Calculated properties

r2SCAN meta-GGA predicts that orthorhombic YSc2Cu4Ge2Si2 (Immm) has an electrons per atom (filled shells, Y 4d) of 2.3, a band centre from the Fermi level (filled shells, Y 4d) of -2.76 eV, an electrons per atom (filled shells, Sc 3d) of 1.9, a band centre from the Fermi level (filled shells, Sc 3d) of -2.30 eV, an electrons per atom (filled shells, Cu 3d) of 9.7 and a band centre from the Fermi level (filled shells, Cu 3d) of -3.68 eV.